Simulation summary

HSE06 (partly with r²SCAN force constants) + T-matrix and Boltzmann transport run on 4H-SiC in P63mc, La on C's site, 4H polytype, hexagonal (h) C site, charge +3, La relaxed off the site, no free-carrier scattering, 1e20 defects/cm³ (remark: the same calculation in r2SCAN missed its lab check on dopants that give free carriers; the defect's scattering is probably a little low; from a small supercell, whose images affect the defect strongly) finished: mean phonon-defect scattering rate from the force-constant change alone (2 THz) = 0.77 ns⁻¹, mean phonon-defect scattering rate from the force-constant change alone (3 THz) = 5.9 ns⁻¹, mean phonon-defect scattering rate from the force-constant change alone (4 THz) = 58 ns⁻¹, mean phonon-defect scattering rate from the force-constant change alone (6 THz) = 190 ns⁻¹, mean phonon-defect scattering rate from the force-constant change alone (8 THz) = 240 ns⁻¹, mean phonon-defect scattering rate from the force-constant change alone (12 THz) = 200 ns⁻¹